{"compound": "Pt₃Se₄Te₂", "space_group": "P3̄m1, trigonal", "system": "neutral Teᵢ, calculated in a cell of 36 atoms", "method": "PBE+D3(BJ)", "largest displacement of a host atom [Å]": 0.830}
{"compound": "AsGa₂N", "space_group": "R3m, rhombohedral", "system": "neutral Oᵢ, calculated in a cell of 28 atoms", "method": "DFT-PBE", "largest displacement of a host atom [Å]": 2.673}
{"compound": "cubic InN", "system": "neutral Inᵢ, calculated in a cell of 32 atoms", "method": "DFT-PBEsol", "largest displacement of a host atom [Å]": 1.915}
{"compound": "As₃In₄Sb", "space_group": "Cm, monoclinic", "system": "neutral Hᵢ, calculated in a cell of 32 atoms", "method": "DFT (r2SCAN)", "largest displacement of a host atom [Å]": 0.605}
{"compound": "GeSe₂", "space_group": "P3̄m1, trigonal", "system": "neutral Oᵢ, calculated in a cell of 27 atoms", "method": "rev-vdW-DF2", "largest displacement of a host atom [Å]": 0.585}
{"compound": "Rb3CuO2", "space_group": "P21/c", "system": "neutral H interstitial, 24-atom cell", "method": "DFT (r2SCAN)", "largest displacement of a host atom [Å]": 0.413}
{"compound": "cubic BaSnO3", "space_group": "Pm-3m", "system": "neutral Sn interstitial, 35-atom cell", "method": "DFT-PBEsol", "largest displacement of a host atom [Å]": 1.171}
{"compound": "Ba7Ga4As9", "space_group": "Pmmn", "system": "neutral As vacancy (site 5 of 5), 40-atom cell", "method": "DFT-PBEsol", "largest displacement of a host atom [Å]": 0.540}
{"compound": "MgO", "system": "neutral Oᵢ, calculated in a cell of 54 atoms", "method": "DFT (LDA)", "largest displacement of a host atom [Å]": 0.691}
{"compound": "rosiaite-type O₆Sb₂Sr", "system": "neutral v_O, calculated in a cell of 27 atoms", "method": "DFT-PBEsol", "largest displacement of a host atom [Å]": 0.174}
{"compound": "Mo₃S₈W", "space_group": "P6̄m2, hexagonal", "system": "neutral Liᵢ, calculated in a cell of 48 atoms", "method": "PBE+D3(BJ)", "largest displacement of a host atom [Å]": 1.390}
{"compound": "In2GaAlO6", "space_group": "P-6m2", "system": "neutral O vacancy (next to 1 Al), 30-atom cell", "method": "DFT-PBEsol", "largest displacement of a host atom [Å]": 0.166}
{"compound": "Na3BN2", "space_group": "P21/c", "system": "neutral N interstitial, 24-atom cell", "method": "DFT (r2SCAN)", "largest displacement of a host atom [Å]": 0.335}
{"compound": "wurtzite AlN", "space_group": "P63mc", "system": "neutral H interstitial, 36-atom cell", "method": "DFT-PBE", "largest displacement of a host atom [Å]": 0.039}
{"compound": "KLiO₆Ta₂", "space_group": "R3, rhombohedral", "system": "neutral Oᵢ, calculated in a cell of 30 atoms", "method": "DFT-PBEsol", "largest displacement of a host atom [Å]": 1.036}
{"compound": "GeIn₂O₇Si", "space_group": "Cm, monoclinic", "system": "neutral Inᵢ, calculated in a cell of 33 atoms", "method": "DFT-PBEsol", "largest displacement of a host atom [Å]": 1.071}
{"compound": "HfZrC2", "space_group": "R-3m", "system": "neutral O interstitial, 28-atom cell", "method": "DFT-PBEsol", "largest displacement of a host atom [Å]": 0.157}
{"compound": "C₂SiZr", "space_group": "R3m, rhombohedral", "system": "neutral Oᵢ, calculated in a cell of 64 atoms", "method": "DFT (r2SCAN)", "largest displacement of a host atom [Å]": 0.564}
{"compound": "Ga₃Mg", "space_group": "P6₃/mmc, hexagonal", "system": "neutral Hᵢ, calculated in a cell of 24 atoms", "method": "DFT (r2SCAN)", "largest displacement of a host atom [Å]": 0.502}
{"compound": "Ag4Br3Cl", "space_group": "Pm-3m", "system": "neutral H interstitial, 32-atom cell", "method": "DFT-PBE", "largest displacement of a host atom [Å]": 0.984}
{"compound": "AsIn₄Sb₃", "space_group": "P4̄3m, cubic", "system": "neutral Inᵢ, calculated in a cell of 32 atoms", "method": "DFT-PBEsol", "largest displacement of a host atom [Å]": 0.272}
{"compound": "Ba₂HfO₆Zr", "space_group": "P4/mmm, tetragonal", "system": "neutral Liᵢ, calculated in a cell of 30 atoms", "method": "DFT-PBEsol", "largest displacement of a host atom [Å]": 0.392}
{"compound": "Ni3N", "space_group": "P6322", "system": "neutral N interstitial, 24-atom cell", "method": "DFT-PBE", "largest displacement of a host atom [Å]": 0.268}
{"compound": "skutterudite NiP₃", "system": "neutral Pᵢ, calculated in a cell of 32 atoms", "method": "DFT-PBEsol", "largest displacement of a host atom [Å]": 0.119}
{"compound": "BW", "space_group": "C2/c, monoclinic", "system": "neutral Oᵢ, calculated in a cell of 32 atoms", "method": "DFT (r2SCAN)", "largest displacement of a host atom [Å]": 0.179}
{"compound": "N₈SiTi₅", "space_group": "I4̄, tetragonal", "system": "neutral Hᵢ, calculated in a cell of 28 atoms", "method": "DFT (r2SCAN)", "largest displacement of a host atom [Å]": 0.121}
{"compound": "Ge₂S₃Sb₆SnTe₉", "space_group": "Cm, monoclinic", "system": "neutral Snᵢ, calculated in a cell of 42 atoms", "method": "r²SCAN+rVV10", "largest displacement of a host atom [Å]": 0.530}
{"compound": "HfN", "space_group": "I4/mmm, tetragonal", "system": "neutral Hᵢ, 32-atom simulation cell, -1% equibiaxial strain parallel to (001)", "method": "DFT-PBEsol", "largest displacement of a host atom [Å]": 0.124}
{"compound": "Cd₂SSe₃Zn₂", "space_group": "Pm, monoclinic", "system": "neutral Sᵢ, calculated in a cell of 32 atoms", "method": "DFT (r2SCAN)", "largest displacement of a host atom [Å]": 1.143}
{"compound": "Al₃InP₄", "space_group": "P3m1, trigonal", "system": "neutral Pᵢ, calculated in a cell of 32 atoms", "method": "DFT-PBE", "largest displacement of a host atom [Å]": 1.259}
{"compound": "GeO₈Si₂Sn", "space_group": "C2, monoclinic", "system": "neutral Oᵢ, calculated in a cell of 24 atoms", "method": "DFT-PBE", "largest displacement of a host atom [Å]": 0.698}
{"compound": "C₆Si₅Sn", "space_group": "C2, monoclinic", "system": "neutral Cᵢ, calculated in a cell of 36 atoms", "method": "DFT (r2SCAN)", "largest displacement of a host atom [Å]": 0.652}